interstitial H near the interface of amorphous HfO2 on monolayer WS2, 0.4 Å into the monolayer WS2 from interface 2, bonded to 1 O at charge +1, bonded to 1 Hf at charge -1 by HSE06+D3(BJ) (remark: one site in one model; a metastable level; this method missed its lab check) => Fermi level at the 0/-1 charge-state crossover, relative to the monolayer WS2 VBM 1.37 eV, thermodynamic (0/-1) charge-state transition level below the CB minimum of single-layer WS2 0.70 eV, Et − Ev (0/-1), a-HfO2 2.72 eV, (0/-1) charge transition level below the CBM of amorphous HfO2 2.83 eV